TaGaSeCl4 (space group C2), -3% uniaxial strain along [100], other dimensions held by r2SCAN+rVV10 => energy relative to the unstrained cell 2.704 meV/atom, uniaxial stress, positive in tension -1.180 GPa
BaSrSeSO8 (space group P3m1), +0.5% biaxial strain in the (10-10) plane by DFT-PBEsol => energy relative to the unstrained cell -0.260 meV/atom, mean in-plane stress, positive in tension 0.408 GPa
Ag2CdSiS4 (space group #31), +3.6% shear strain between [010] and [100] by DFT-r2SCAN => energy relative to the unstrained cell 1.241 meV/atom, shear stress 0.496 GPa
orthorhombic AgCNS (space group Pnnm), -2% biaxial strain in the (001) plane by DFT-PBEsol => energy relative to the unstrained cell 1.407 meV/atom, mean in-plane stress, positive in tension -0.604 GPa
RbBa2TaO5 (space group Immm), -0.8% biaxial strain in the (010) plane by DFT-r2SCAN => energy relative to the unstrained cell 1.481 meV/atom, mean in-plane stress, positive in tension -1.686 GPa
Nb9Fe2Ru (space group #12), +2% biaxial strain in the (001) plane by SevenNet-0 (machine-learned potential) => energy relative to the unstrained cell 4.964 meV/atom, mean in-plane stress, positive in tension 2.433 GPa
B3N2P (space group I-4m2), +1.5% uniaxial strain along [100] by PET-OMat-S (machine-learned potential) => energy relative to the unstrained cell 2.630 meV/atom, uniaxial stress, positive in tension 7.023 GPa
MoW3 (space group Immm), +1% biaxial strain in the (010) plane by EAM (force field) => energy relative to the unstrained cell 5.097 meV/atom, mean in-plane stress, positive in tension 5.035 GPa
Y2Sc2Se3S (space group #6), -3% biaxial strain in the (001) plane, other dimensions held by PET-OMat-S (machine-learned potential) => energy relative to the unstrained cell 23.06 meV/atom, mean in-plane stress, positive in tension -6.004 GPa
Ni3S (space group Cmcm), +4.5% biaxial strain in the (001) plane by PET-OMat-S (machine-learned potential) => energy relative to the unstrained cell 25.26 meV/atom, mean in-plane stress, positive in tension 7.146 GPa
Sr5MgO6 (space group #12), +3% biaxial strain in the (100) plane, other dimensions held by r2SCAN+D3(BJ)-ATM => energy relative to the unstrained cell 19.91 meV/atom, mean in-plane stress, positive in tension 6.347 GPa
monoclinic CaGe2O5, +2% biaxial strain in the (001) plane, other dimensions held by DFT-PBEsol => energy relative to the unstrained cell 8.620 meV/atom, mean in-plane stress, positive in tension 5.784 GPa
GaAl3N4 (space group R3m), -2% biaxial strain in the (0001) plane by BEEF-vdW => energy relative to the unstrained cell 13.46 meV/atom, mean in-plane stress, positive in tension -10.02 GPa
Ca3Cd2Cu2As4 (space group #164), -2.25% biaxial strain in the (11-20) plane by DFT-PBEsol => energy relative to the unstrained cell 8.667 meV/atom, mean in-plane stress, positive in tension -3.016 GPa
MgZn4Se3Te2 (space group R3m), +2% biaxial strain in the (0001) plane by DFT (LDA) => energy relative to the unstrained cell 6.850 meV/atom, mean in-plane stress, positive in tension 2.123 GPa
MgZnGeS4 (space group #82), +2.4% uniaxial strain along [110], other dimensions held by PET-OMat-S+D3(BJ) (machine-learned potential) => energy relative to the unstrained cell 3.137 meV/atom, uniaxial stress, positive in tension 1.944 GPa
MgCN2 (magnesium cyanamide) (space group #166), +1% biaxial strain in the (11-20) plane, other dimensions held by DFT-r2SCAN => energy relative to the unstrained cell 2.015 meV/atom, mean in-plane stress, positive in tension 3.285 GPa
KSnH (space group Ama2), -1% biaxial strain in the (001) plane by DFT (LDA) => energy relative to the unstrained cell 0.680 meV/atom, mean in-plane stress, positive in tension -0.439 GPa
ordered ZnS0.5Se0.5 (space group #122), +0.5% biaxial strain in the (110) plane by DFT-r2SCAN => energy relative to the unstrained cell 0.447 meV/atom, mean in-plane stress, positive in tension 0.675 GPa
ordered Sr0.5Ca0.5I2 (space group #10), -1% biaxial strain in the (100) plane by r2SCAN+D3(BJ) => energy relative to the unstrained cell 0.855 meV/atom, mean in-plane stress, positive in tension -0.322 GPa
CuHg2InSe4 (space group #82), +1% biaxial strain in the (001) plane, other dimensions held by SevenNet-0 (machine-learned potential) => energy relative to the unstrained cell 1.676 meV/atom, mean in-plane stress, positive in tension 0.932 GPa
Al3AsSb2 (space group #119), -3% uniaxial strain along [001] by DFT-r2SCAN => energy relative to the unstrained cell 4.810 meV/atom, uniaxial stress, positive in tension -1.821 GPa
BeO (beryllium oxide) (space group #136), +4.5% uniaxial strain along [100] by MACE-MPA-0+D3(BJ) (machine-learned potential) => energy relative to the unstrained cell 12.26 meV/atom, uniaxial stress, positive in tension 12.23 GPa
CdZn3Hg2S5Se (space group #8), +1.2% biaxial strain in the (001) plane by DFT (LDA) => energy relative to the unstrained cell 2.330 meV/atom, mean in-plane stress, positive in tension 1.421 GPa